[r2SCAN] ReWCr10 (P-1): energy of formation = 0.24 eV per atom
[HSE06] CaPb₄Te₅ (calcium lead telluride) (I4/m): density = 7.299 g/cm³, mean distance to the nearest neighbour = 3.226 Å, lattice constant a = 10.27 Å, lattice constant c = 6.506 Å, mean distance from the Te site to its 6 nearest neighbours = 3.249 Å